Within r2SCAN+rVV10, AgTe (C2/m) is found to have an orbital-resolved DOS at EF for Ag 4d (eV⁻¹ per Ag atom) of 0.058, an orbital-resolved DOS at EF for Te 5s (eV⁻¹ per Te atom) of 0.015 and an orbital-resolved DOS at EF for Te 5p (eV⁻¹ per Te atom) of 0.45.

Within r2SCAN+rVV10, Ba₂SbAs₂ (P4/mbm, No. 127) is found to have an orbital-resolved DOS at EF for Ba 5d (eV⁻¹ per Ba atom) of 0.31, an orbital-resolved DOS at EF for Sb 5s (eV⁻¹ per Sb atom) of 0.041, an orbital-resolved DOS at EF for Sb 5p (eV⁻¹ per Sb atom) of 1.10, an orbital-resolved DOS at EF for As 4s (eV⁻¹ per As atom) of 0.063 and an orbital-resolved DOS at EF for As 4p (eV⁻¹ per As atom) of 0.39.

Y3Mg2RhIr2Zn (Amm2) was studied in DFT-r2SCAN, where its orbital-resolved DOS at EF for Y 4d (eV⁻¹ per Y atom) equals 0.62, its orbital-resolved DOS at EF for Rh 4d (eV⁻¹ per Rh atom) equals 0.25, its orbital-resolved DOS at EF for Ir 5d (eV⁻¹ per Ir atom) equals 0.32 and its orbital-resolved DOS at EF for Zn 3d (eV⁻¹ per Zn atom) equals 0.009.

Ba2PdAg (P21/m) was studied in DFT-r2SCAN, where its orbital-resolved DOS at EF for Ba 5d (eV⁻¹ per Ba atom) equals 0.76, its orbital-resolved DOS at EF for Pd 4d (eV⁻¹ per Pd atom) equals 0.094 and its orbital-resolved DOS at EF for Ag 4d (eV⁻¹ per Ag atom) equals 0.024.

HfRhPdPt (Pmmm, No. 47) was studied in DFT-r2SCAN, where its orbital-resolved DOS at EF for Hf 5d (eV⁻¹ per Hf atom) equals 0.19, its orbital-resolved DOS at EF for Rh 4d (eV⁻¹ per Rh atom) equals 1.29, its orbital-resolved DOS at EF for Pd 4d (eV⁻¹ per Pd atom) equals 0.79 and its orbital-resolved DOS at EF for Pt 5d (eV⁻¹ per Pt atom) equals 0.78.

Within DFT-r2SCAN, BaNi3Sn2 (P63/mmc) is found to have an orbital-resolved DOS at EF for Ba 5d (eV⁻¹ per Ba atom) of 0.71, an orbital-resolved DOS at EF for Ni 3d (eV⁻¹ per Ni atom) of 0.64, an orbital-resolved DOS at EF for Sn 5s (eV⁻¹ per Sn atom) of 0.040 and an orbital-resolved DOS at EF for Sn 5p (eV⁻¹ per Sn atom) of 0.34.

Zr3Cu2Al4 (C2/m) was studied in DFT-r2SCAN, where its orbital-resolved DOS at EF for Zr 4d (eV⁻¹ per Zr atom) equals 0.91, its orbital-resolved DOS at EF for Cu 3d (eV⁻¹ per Cu atom) equals 0.15 and its orbital-resolved DOS at EF for Al 3p (eV⁻¹ per Al atom) equals 0.19.

ScZnAl (P6₃/mmc, No. 194) was studied in DFT-r2SCAN, where its orbital-resolved DOS at EF for Sc 3d (eV⁻¹ per Sc atom) equals 1.07, its orbital-resolved DOS at EF for Zn 3d (eV⁻¹ per Zn atom) equals 0.022 and its orbital-resolved DOS at EF for Al 3p (eV⁻¹ per Al atom) equals 0.37.

SrAg2 (Imma) was studied in DFT-r2SCAN, where its orbital-resolved DOS at EF for Sr 4d (eV⁻¹ per Sr atom) equals 0.44 and its orbital-resolved DOS at EF for Ag 4d (eV⁻¹ per Ag atom) equals 0.024.

La₈Ga₂Sb (C2/m, No. 12) was studied in DFT-r2SCAN, where its orbital-resolved DOS at EF for La 5d (eV⁻¹ per La atom) equals 0.97, its orbital-resolved DOS at EF for La 4f (eV⁻¹ per La atom) equals 0.13, its orbital-resolved DOS at EF for Ga 4s (eV⁻¹ per Ga atom) equals 0.035, its orbital-resolved DOS at EF for Ga 4p (eV⁻¹ per Ga atom) equals 0.31, its orbital-resolved DOS at EF for Sb 5s (eV⁻¹ per Sb atom) equals 0.037 and its orbital-resolved DOS at EF for Sb 5p (eV⁻¹ per Sb atom) equals 0.16.

HfSn₂ (Cmcm, No. 63) was studied in DFT-r2SCAN, where its orbital-resolved DOS at EF for Hf 5d (eV⁻¹ per Hf atom) equals 0.48, its orbital-resolved DOS at EF for Sn 5s (eV⁻¹ per Sn atom) equals 0.046 and its orbital-resolved DOS at EF for Sn 5p (eV⁻¹ per Sn atom) equals 0.14.

Within DFT-r2SCAN, RuIr₂ (Immm, No. 71) is found to have an orbital-resolved DOS at EF for Ru 4d (eV⁻¹ per Ru atom) of 0.92 and an orbital-resolved DOS at EF for Ir 5d (eV⁻¹ per Ir atom) of 0.79.

Within DFT-r2SCAN, TmFe₂Si₂ (I4/mmm, No. 139) is found to have an orbital-resolved DOS at EF for Tm 5d (eV⁻¹ per Tm atom) of 0.33, an orbital-resolved DOS at EF for Fe 3d (eV⁻¹ per Fe atom) of 0.34 and an orbital-resolved DOS at EF for Si 3p (eV⁻¹ per Si atom) of 0.14.

Y2Ru4IrB4 (Fmmm) was studied in DFT-r2SCAN, where its orbital-resolved DOS at EF for Y 4d (eV⁻¹ per Y atom) equals 0.36, its orbital-resolved DOS at EF for Ru 4d (eV⁻¹ per Ru atom) equals 0.84, its orbital-resolved DOS at EF for Ir 5d (eV⁻¹ per Ir atom) equals 0.48 and its orbital-resolved DOS at EF for B 2p (eV⁻¹ per B atom) equals 0.22.

Within DFT-r2SCAN, Y₄Ru₃Ag (P4/mmm, No. 123) is found to have an orbital-resolved DOS at EF for Y 4d (eV⁻¹ per Y atom) of 0.38, an orbital-resolved DOS at EF for Ru 4d (eV⁻¹ per Ru atom) of 0.42 and an orbital-resolved DOS at EF for Ag 4d (eV⁻¹ per Ag atom) of 0.048.

Within DFT-r2SCAN, LaCoAsN (P4/nmm, No. 129) is found to have an orbital-resolved DOS at EF for La 5d (eV⁻¹ per La atom) of 0.34, an orbital-resolved DOS at EF for La 4f (eV⁻¹ per La atom) of 0.078, an orbital-resolved DOS at EF for Co 3d (eV⁻¹ per Co atom) of 0.74, an orbital-resolved DOS at EF for As 4s (eV⁻¹ per As atom) of 0.025, an orbital-resolved DOS at EF for As 4p (eV⁻¹ per As atom) of 0.18 and an orbital-resolved DOS at EF for N 2p (eV⁻¹ per N atom) of 0.097.